First-principles data

pseudocubic Si3P4 in P-43m, no. 215 was studied in MACE-MPA-0+D3(BJ) (machine-learned potential), where its formation energy per atom equals -0.14 eV atom⁻¹.
Within SevenNet-l3i5 (machine-learned potential), tetragonal LaTi2Si2N in I4/mmm, no. 139 is found to have a formation energy per atom of -0.74 eV atom⁻¹.
Within r²SCAN, BeCuAgSnTe4 in I-4 is found to have a formation energy per atom of -0.22 eV atom⁻¹.
Within r²SCAN, orthorhombic Ge2Sn4SiC in Amm2, no. 38 is found to have a formation energy per atom of 0.41 eV atom⁻¹.
Within BEEF-vdW, monoclinic TaNbCSe2 in C2/m, no. 12 is found to have a formation energy per atom of -0.79 eV atom⁻¹.
Within PET-MAD-S 1.6 (machine-learned potential), LiAg3 in Pm-3m is found to have a formation energy per atom of -0.11 eV atom⁻¹.
tetragonal TiZrCrRu in P4mm, no. 99 was studied in OFR2, where its formation energy per atom equals -0.27 eV atom⁻¹.
Within HSE06, tetragonal Nb2GaSb3 in P-4m2, no. 115 is found to have a formation energy per atom of -0.39 eV atom⁻¹.